HSE06 hybrid DFT predicts that interstitial F in α-quartz SiO2 (P3221) (charge 0, spin 1/2, about C1 symmetry, nucleus: Si with 1 F at 1.62 Å and 4 O at 1.62 to 2.04 Å, 2.04 Å from the atom with the most spin) has a net spin on the atom (in its Voronoi cell) of -0.009 electrons, a net s spin on the atom (in its PAW sphere) of -0.001 electrons, a net p spin on the atom (in its PAW sphere) of -0.004 electrons and a net d spin on the atom (in its PAW sphere) of -0.003 electrons.
r²SCAN+rVV10 gives the reaction GeH4(g) + Cl* → H* + GeH3Cl(g) (exchange with a surface group; the two bonds swap partners) at a surface Ge atom next to Ge on chlorine-passivated silicon (001) surface with 2×1 periodicity (2.36 nm² cell) a zero-point correction to the activation barrier (from the adsorbed state) of -0.01 eV, a zero-point correction to the transition-state energy (relative to the separated reactants) of 0.01 eV, a zero-point correction to the adsorption energy before reaction of 0.02 eV and a zero-point correction to the reaction energy (from the separated reactants to the separated products) of 0.03 eV.
rev-vdW-DF2//r²SCAN+rVV10 predicts that the reaction HfCpCl3 → Hf(C5H5)Cl2* + Cl* (HfCpCl3 = trichloro(cyclopentadienyl)hafnium) on non-crystalline HfO2 with 6.7 surface OH groups per square nanometer (1.19 nm² cell) (remark: r2SCAN+rVV10 missed its lab check on barriers; one patch of a glass that a learned potential made) has an activation barrier (from the adsorbed state) of 0.69 eV and a transition-state energy (relative to the separated reactants) of -1.26 eV.
r²SCAN on HSE06 geometries gives the N_i defect in AlN (charge 0, spin 1/2, about Cs symmetry, nucleus: N with 4 Al at 1.85 to 1.92 Å, 3.72 Å from the atom with the most spin, mean of 2 alike) a quadrupole coupling eQVzz/h of ¹⁴N of -0.64 MHz and a net spin on the atom (in its Voronoi cell) of 0.021 electrons.